crystal  space group  method  remark  magnetic moment [Bohr magnetons per atom]
monoclinic Na$_2$FePtO$_4$(OH)  C2/m  r2SCAN+U  the magnetic order is undecided  0.50
orthorhombic Tl$_2$CuBeF$_6$  Cmcm  r2SCAN  -  0.10
orthorhombic K$_2$Cu$_2$GeS$_4$  C222  r2SCAN+rVV10  -  0.00
tetragonal RbTl$_3$Te$_4$  I422  r2SCAN+rVV10  -  0.00